Computed values

r2SCAN predicts that an isolated [110] nanowire with a diameter of 0.76 nm, made of platinum dialuminide (PtAl2) (space group Fm-3m) (11-atom Al7Pt4 repeat unit, axial transport at 300 K) (remark: not checked against measurements; magnetic here, unlike the bulk, perhaps spuriously; another spin state competes) has a ballistic conductance (Fermi level shifted by -0.2 eV) of 1.90 G₀, a ballistic conductance (Fermi level shifted by -0.1 eV) of 1.93 G₀, a ballistic conductance (Fermi level shifted by +0.1 eV) of 4.07 G₀ and a ballistic conductance (Fermi level shifted by +0.2 eV) of 3.39 G₀.